First-principles data

## substitutional Ga on the Ni site in amorphous Ni50Ta50, averaged over sites
r²SCAN results
remark: this method missed its lab check; a learned potential made the glass; only 2 sites gave a value; sites were chosen for an easy hop of the host's atom
vacancy-mechanism activation energy referenced to Ni self-diffusion, ΔEm − Eb with Eb positive for attraction: 0.01 eV

## substitutional W on the Ni site in amorphous Ni50Zr50, averaged over sites
r²SCAN results
remark: this method missed its lab check; a learned potential made the glass; only 1 site gave a value; sites were chosen for an easy hop of the host's atom
vacancy-mechanism activation energy referenced to Ni self-diffusion, ΔEm − Eb with Eb positive for attraction: 0.20 eV